Calculated properties

[r2SCAN+D3(BJ)] Ti3STe5 (space group P3m1): cell length a = 3.699 Å, length of lattice vector c = 19.64 Å, density = 5.807 g cm⁻³, average nearest-neighbor distance ⟨d_NN⟩ = 2.686 Å, shortest Te–X distance (X in the first shell) = 2.749 Å, maximum first-shell bond length around tellurium = 2.807 Å